Calculated properties

formula  space group  theory  average volume per atom [Å³ per atom]
LaYO3  R-3, No. 148  r²SCAN  16.1
HfCrSn2  Cmmm, No. 65  r²SCAN  20.5
TaW2N5  P3m1, No. 156  r²SCAN  9.9
ScGaSb2  P3m1, No. 156  r²SCAN+rVV10  27.6